crystal, symmetry, system, functional, remark, result
tetragonal SrTiO3, -, "complex formed by a vacant O site and an Al-on-Ti substitution, charge +2, spin 1/2, on the O site with 4 Sr and 2 Ti at a mean 2.49 Å, about C1 symmetry, nucleus: O with 1 Al at 1.85 Å, 1 Ti at 2.28 Å and 4 Sr at 2.70 to 2.93 Å, with the most spin, mean of 2 alike", DD-PBE0 on HSE06 geometries, some of the distortion may be the host's own, isotropic ¹⁷O hyperfine constant A_iso -42.5 MHz; ¹⁷O anisotropic HFCC A_aniso (A∥ = A_iso + 2A_aniso) -73.1 MHz; electric quadrupole interaction constant eQV_zz/h of O-17 -7.25 MHz; atomic spin population (Voronoi partitioning) 0.463 electrons
monoclinic ZrO2, -, "complex formed by a Sr-on-Zr substitution and a Nb-on-Zr substitution, charge 0, spin 1/2, about C1 symmetry, nucleus: O with 1 O at 2.09 Å and 4 Zr at 2.21 to 2.48 Å, 2.09 Å from the atom with the most spin", DD-PBE0 on HSE06 geometries, this charge is never the stable one, isotropic ¹⁷O hyperfine constant A_iso -74.2 MHz; ¹⁷O anisotropic HFCC A_aniso (A∥ = A_iso + 2A_aniso) -70.6 MHz; electric quadrupole interaction constant eQV_zz/h of O-17 -6.59 MHz; atomic spin population (Voronoi partitioning) 0.435 electrons
cubic Y2O3, -, "complex formed by a Ge-on-Y substitution and a F-on-O substitution, charge -1, spin 1/2, on the Y site with 6 O at a mean 2.28 Å, about C1 symmetry, nucleus: O with 1 Ge at 1.92 Å and 3 Y at 2.26 to 2.42 Å, 1.92 Å from the atom with the most spin", DD-PBE0 on HSE06 geometries, -, isotropic ¹⁷O hyperfine constant A_iso -4.61 MHz; ¹⁷O anisotropic HFCC A_aniso (A∥ = A_iso + 2A_aniso) -6.98 MHz; electric quadrupole interaction constant eQV_zz/h of O-17 -3.12 MHz; atomic spin population (Voronoi partitioning) 0.050 electrons
ordered Hf0.5Zr0.5O2, "Pc, no. 7", "complex formed by a Ga-on-Hf substitution and an Al-on-Hf substitution, polar orthorhombic phase, Hf and Zr in alternate (001) planes, charge -1, spin 1/2, about C1 symmetry, nucleus: O with 1 Al at 1.85 Å and 1 Zr at 2.22 Å, with the most spin", DD-PBE0 on HSE06 geometries, this charge is never the stable one, isotropic ¹⁷O hyperfine constant A_iso -43.7 MHz; ¹⁷O anisotropic HFCC A_aniso (A∥ = A_iso + 2A_aniso) -110 MHz; electric quadrupole interaction constant eQV_zz/h of O-17 -11.7 MHz; atomic spin population (Voronoi partitioning) 0.709 electrons
α-Al2O3, R-3c, "interstitial Mo, charge +1, spin 1/2, about Ci symmetry, nucleus: O with 4 Al at 1.87 to 2.17 Å and 1 Mo at 2.12 Å, 2.12 Å from the atom with the most spin, mean of 2 alike", HSE06, -, isotropic ¹⁷O hyperfine constant A_iso -1.13 MHz; ¹⁷O anisotropic HFCC A_aniso (A∥ = A_iso + 2A_aniso) -5.49 MHz; electric quadrupole interaction constant eQV_zz/h of O-17 -1.20 MHz; asymmetry parameter η 0.67; atomic spin population (Voronoi partitioning) 0.043 electrons; p-orbital spin population in the atom's PAW sphere 0.017 electrons
rutile SnO2, -, "complex formed by a Zn-on-Sn substitution and a N-on-O substitution, charge +2, spin 1/2, about C1 symmetry, nucleus: O with 1 N at 1.36 Å and 2 Sn at 2.21 to 2.26 Å, 1.36 Å from the atom with the most spin", HSE06, -, isotropic ¹⁷O hyperfine constant A_iso -7.63 MHz; ¹⁷O anisotropic HFCC A_aniso (A∥ = A_iso + 2A_aniso) -15.4 MHz; electric quadrupole interaction constant eQV_zz/h of O-17 -12.3 MHz; asymmetry parameter η 0.79; atomic spin population (Voronoi partitioning) 0.083 electrons; integrated s spin density inside the atomic PAW sphere 0.001 electrons
β-Ga2O3, -, "complex formed by a vacant O site and a Be-on-Ga substitution, charge 0, spin 1/2, on the Ga site with 4 O at a mean 1.84 Å and the O site with 3 Ga at a mean 1.91 Å, about Cs symmetry, nucleus: O with 4 Ga at 1.88 to 2.07 Å, 2.06 Å from the atom with the most spin", PBEsol on HSE06 geometries, this charge is never the stable one, isotropic ¹⁷O hyperfine constant A_iso -128 MHz; ¹⁷O anisotropic HFCC A_aniso (A∥ = A_iso + 2A_aniso) -7.71 MHz; electric quadrupole interaction constant eQV_zz/h of O-17 -2.63 MHz; atomic spin population (Voronoi partitioning) 0.068 electrons
monoclinic HfO2, P21/c, "C on O's site next to Ti on Hf's site, charge -1, spin 1/2, on the O site with 4 Hf at a mean 2.20 Å, about C1 symmetry, nucleus: O with 3 Hf at 2.04 to 2.15 Å, 2.93 Å from the atom with the most spin", r²SCAN on HSE06 geometries, this charge is never the stable one; in a test radical the isotropic part was over 25% off the all-electron value, isotropic ¹⁷O hyperfine constant A_iso -9.79 MHz; ¹⁷O anisotropic HFCC A_aniso (A∥ = A_iso + 2A_aniso) -4.27 MHz
rutile TiO2, -, "Cr-on-Ti substitution, charge 0, spin 1, about C2 symmetry, nucleus: O with 2 Ti at 1.93 to 1.96 Å and 1 Cr at 1.94 Å, 1.94 Å from the atom with the most spin, mean of 2 alike", r²SCAN on HSE06 geometries, in a test radical the isotropic part was over 25% off the all-electron value, isotropic ¹⁷O hyperfine constant A_iso 0.45 MHz; ¹⁷O anisotropic HFCC A_aniso (A∥ = A_iso + 2A_aniso) 1.41 MHz
α-quartz SiO2, -, "Os-on-Si substitution, charge +2, spin 1, about C2 symmetry, nucleus: O with 2 Si at 1.58 to 1.63 Å, 4.1 Å from the atom with the most spin, mean of 2 alike", HSE06, the ground state is unsure, isotropic ¹⁷O hyperfine constant A_iso -0.84 MHz; ¹⁷O anisotropic HFCC A_aniso (A∥ = A_iso + 2A_aniso) -0.45 MHz; electric quadrupole interaction constant eQV_zz/h of O-17 -5.23 MHz; asymmetry parameter η 0.15; atomic spin population (Voronoi partitioning) 0.003 electrons; p-orbital spin population in the atom's PAW sphere 0.003 electrons
hafnon (HfSiO4), -, "complex formed by a La-on-Hf substitution and a La-on-Hf substitution, charge -1, spin 1/2, about C2h symmetry, nucleus: O with 1 Si at 1.62 Å, 1 Hf at 2.11 Å and 1 La at 2.45 Å, 2.98 Å from the atom with the most spin, mean of 4 alike", DD-PBE0 on HSE06 geometries, -, isotropic ¹⁷O hyperfine constant A_iso -0.93 MHz; ¹⁷O anisotropic HFCC A_aniso (A∥ = A_iso + 2A_aniso) -2.00 MHz; electric quadrupole interaction constant eQV_zz/h of O-17 -3.79 MHz; atomic spin population (Voronoi partitioning) 0.009 electrons
rutile GeO2, P42/mnm, "vacancy of O next to a vacancy of O, charge +1, spin 1/2, about C2h symmetry, nucleus: O with 3 Ge at 1.86 to 1.97 Å, 1.97 Å from the atom with the most spin, mean of 4 alike", HSE06, -, isotropic ¹⁷O hyperfine constant A_iso -51.8 MHz; ¹⁷O anisotropic HFCC A_aniso (A∥ = A_iso + 2A_aniso) -7.18 MHz; electric quadrupole interaction constant eQV_zz/h of O-17 7.34 MHz; asymmetry parameter η 0.09; atomic spin population (Voronoi partitioning) 0.045 electrons; integrated s spin density inside the atomic PAW sphere 0.006 electrons
rock-salt MgO, -, "complex formed by a Ti-on-Mg substitution and a N-on-O substitution, charge +2, spin 1/2, about C2v symmetry, nucleus: O with 1 Ti at 1.98 Å and 5 Mg at 2.14 to 2.28 Å, 2.81 Å from the atom with the most spin, mean of 4 alike", PBEsol on HSE06 geometries, -, isotropic ¹⁷O hyperfine constant A_iso -1.44 MHz; ¹⁷O anisotropic HFCC A_aniso (A∥ = A_iso + 2A_aniso) -4.30 MHz; electric quadrupole interaction constant eQV_zz/h of O-17 -0.64 MHz; atomic spin population (Voronoi partitioning) 0.024 electrons
hexagonal La2O3, "P-3m1, no. 164", "Sb-on-La substitution, charge +1, spin 1/2, about C3v symmetry, nucleus: O with 1 Sb at 1.99 Å and 3 La at 2.53 to 2.66 Å, 1.99 Å from the atom with the most spin, mean of 3 alike", DD-PBE0 on HSE06 geometries, this charge is never the stable one, isotropic ¹⁷O hyperfine constant A_iso -57.3 MHz; ¹⁷O anisotropic HFCC A_aniso (A∥ = A_iso + 2A_aniso) -26.4 MHz; electric quadrupole interaction constant eQV_zz/h of O-17 -5.75 MHz; atomic spin population (Voronoi partitioning) 0.161 electrons